AuC2Ti4Zn (P-6m2, #187) / GGA-PBEsol / K0 151 GPa